First-principles data

- Bi4TeSe3 in R-3m: PET-MAD-S 1.6 (machine-learned potential) c<sub>11</sub> 80.01 GPa, c<sub>12</sub> 60.65 GPa, c<sub>13</sub> 47.41 GPa, c<sub>33</sub> 40.69 GPa, c<sub>44</sub> 24.86 GPa
- Co<sub>12</sub>Mo<sub>3</sub>Ta in R-3m, #166: EAM (force field) c<sub>11</sub> 273.1 GPa, c<sub>12</sub> 128.1 GPa, c<sub>13</sub> 91.89 GPa, c<sub>33</sub> 300.4 GPa, c<sub>44</sub> 32.44 GPa
- LuO<sub>3</sub>Sc in P-3m1, #164: SevenNet-0 (machine-learned potential) c<sub>11</sub> 269.0 GPa, c<sub>12</sub> 171.1 GPa, c<sub>13</sub> 124.2 GPa, c<sub>33</sub> 190.3 GPa, c<sub>44</sub> 87.01 GPa
- CuInPd<sub>2</sub> in P-6m2, #187: PET-MAD-S 1.6 (machine-learned potential) c<sub>11</sub> 99.84 GPa, c<sub>12</sub> 125.5 GPa, c<sub>13</sub> 107.3 GPa, c<sub>33</sub> 175.1 GPa, c<sub>44</sub> 57.16 GPa
- LiNbS<sub>3</sub> in R3c, #161: r2SCAN+D3(BJ)-ATM (remark: doubtful: the cell is unstable against strain in DFT) c<sub>11</sub> 88.88 GPa, c<sub>12</sub> 35.02 GPa, c<sub>13</sub> 34.08 GPa, c<sub>33</sub> 92.06 GPa, c<sub>44</sub> 0.89 GPa
- LaLuO<sub>3</sub> in P3m1, #156: MACE-MPA-0 (machine-learned potential) c<sub>11</sub> 169.3 GPa, c<sub>12</sub> 150.2 GPa, c<sub>13</sub> 74.75 GPa, c<sub>33</sub> 147.1 GPa, c<sub>44</sub> 49.58 GPa
- C<sub>5</sub>HfSi<sub>4</sub> in R3m, #160: PET-MAD-S 1.6 (machine-learned potential) c<sub>11</sub> 409.5 GPa, c<sub>12</sub> 109.5 GPa, c<sub>13</sub> 82.74 GPa, c<sub>33</sub> 471.0 GPa, c<sub>44</sub> -15.05 GPa
- O<sub>2</sub>Ti in P4<sub>2</sub>/nmc, #137: PBE (remark: doubtful: the cell is unstable against strain in DFT) c<sub>11</sub> 204.3 GPa, c<sub>12</sub> 356.1 GPa, c<sub>13</sub> 55.27 GPa, c<sub>33</sub> 116.7 GPa, c<sub>44</sub> -136.0 GPa
- CsRbCuInCl6 in F-43m: PET-MAD-S 1.6 (machine-learned potential) c<sub>11</sub> 34.11 GPa, c<sub>12</sub> 37.09 GPa, c<sub>44</sub> 19.68 GPa
- Co<sub>3</sub>PtSi<sub>4</sub> in P4mm, #99: PET-OMat-S (machine-learned potential) c<sub>11</sub> 189.9 GPa, c<sub>12</sub> 207.5 GPa, c<sub>13</sub> 152.7 GPa, c<sub>33</sub> 302.2 GPa, c<sub>44</sub> 104.3 GPa
- B2 FeRh: WC c<sub>11</sub> 290.9 GPa, c<sub>12</sub> 187.0 GPa, c<sub>44</sub> 122.0 GPa, Hill-averaged Poisson ratio 0.327, longitudinal sound velocity v<sub>l</sub> (polycrystalline) 5.812 km s⁻¹, speed of sound (shear waves, polycrystal) 2.946 km s⁻¹
- SnZn2S3 in P3m1: MACE-MPA-0 (machine-learned potential) c<sub>11</sub> 68.09 GPa, c<sub>12</sub> 44.95 GPa, c<sub>13</sub> 23.52 GPa, c<sub>33</sub> 100.9 GPa, c<sub>44</sub> -43.95 GPa